Calculated properties

Calculations on the reaction O-H* + MoF6 → O-MoF5* + HF at a full inhibitor layer of ethanol (bound by EtOH + OH* → C2H5O* + H2O; 3.4 per nm²), less one molecule per cell, on amorphous SiO2 surface with an OH density of 4.1 nm⁻² (1.45 nm² supercell) with optB88-vdW//r2SCAN+rVV10 (remark: not checked against measurements; one patch of a glass that a learned potential made; the slab has a lower form) yield a transition-state level, with the zero of energy at the separated reactants of 0.31 eV, a reaction barrier from the adsorbed state of 0.74 eV, an adsorbed-product state energy with respect to the isolated reactants of 0.21 eV and a reaction energy between isolated reactants and isolated products of -0.12 eV.
With r2SCAN ΔSCF, we obtain for an O atom (neighbours Zn at 2.00 Å (which has 4 O), In at 2.11 Å (5 O), In at 2.19 Å (5 O), In at 2.40 Å (6 O); 3.39 Å from the defect) at an O vacancy holding one H (charge +1; as H on metal; the missing O was bonded to 4 In and 1 Zn; nearest metals Zn at 1.9 Å, In at 2.4 Å, In at 2.6 Å, In at 2.8 Å and In at 2.8 Å) in amorphous In-Zn mixed oxide with a molar In-to-Zn ratio of 5:1 (remark: not checked against measurements; a learned potential made the glass; without the cell's charged background, about 0.2 eV higher per unit of positive charge) a ΔBE(O 1s) relative to the O mean in the defect-free film of 0.29 eV.
With DD-r2SCAN, we obtain for interstitial Ni in 4H-SiC [P63mc] (net spin 1 μB at charge +1 and 0 μB at charge 0) (remark: such barriers missed their lab check, and real ones can be far lower) a Marcus barrier height for hole trapping at the defect with charge 0 of 0.10 eV.
With PBEsol, we obtain for randomly distributed O interstitials in Cu [No. 225] (c = 5.8/100 per lattice site) a density of states at the Fermi level of 0.31 states/(eV atom).